DFT results

When tetragonal lanthanum palladium platinum germanide (LaPdPtGe2) (I-4m2, No. 119) (in the CaPdPtGe2 lattice) is calculated with PBEsol, the K_0 is 140 GPa.
We ran HSEsol+SOC on orthorhombic calcium bromide (Pnma, No. 62) and found that its K_0 is 12 GPa.